- InGa4P4Sb in Imm2, +1% biaxial strain in the (001) plane: HSE06 longest distance from Sb to its first shell of neighbours 2.723 Å
- Sb2S7 in P-1, No. 2, -1% biaxial strain parallel to (001): r2SCAN+D3(BJ) longest distance from Sb to its first shell of neighbours 2.586 Å
- BaSbO3 in C2/m, +1.5% uniaxial strain along [001]: HSE06 longest distance from Sb to its first shell of neighbours 2.258 Å, mean transverse strain -0.468 %
- SbAl4PAs4 in Imm2, No. 44, at a pressure of 6 GPa: r²SCAN longest distance from Sb to its first shell of neighbours 2.740 Å, change in volume -7.483 %